Simulation summary

Task: estimate the DD-PBE0 on HSE06 geometries result for the complex formed by Be at the Ga position and a Ga-site vacancy (Be_{Ga}–V_{Ga}) in GaN (charge -1, spin 3/2, about C1 symmetry, nucleus: Ga with 4 N at 1.93 to 1.95 Å, 3.93 Å from the atom with the most spin) (remark: the sign means little, as η is near 1).
Answer: quadrupole coupling eQVzz/h of ⁶⁹Ga -9.14 MHz